bare InAs(110) slab, recoil ejection of As from the surface, PKA: outermost As with 3 As–In bonds to the surface, E_PKA = 6.863 eV, direction: outward normal, cell: 1.57 nm², temperature: 0 K, one trajectory by r2SCAN molecular dynamics => sphere-integrated magnetic moment on the As after 13.93 fs 0.00 μ_B, sphere-integrated magnetic moment on the As after 25.8 fs 0.00 μ_B, sphere-integrated magnetic moment on the As after 42.39 fs 0.32 μ_B, sphere-integrated magnetic moment on the As after 62.58 fs 0.90 μ_B, sphere-integrated magnetic moment on the As after 86.14 fs 1.05 μ_B, sphere-integrated magnetic moment on the As after 112.88 fs 1.12 μ_B